{"compound": "CuAg5Ni4", "space_group": "P4/mmm, tetragonal", "method": "DFT-PBEsol", "volume per atom [Å³ per atom]": 14}
{"compound": "InKSe2", "space_group": "R-3m, rhombohedral", "method": "DFT (r2SCAN)", "minimum optical phonon frequency ω_min at the Γ point (imaginary modes negative) [cm-1]": 91.61}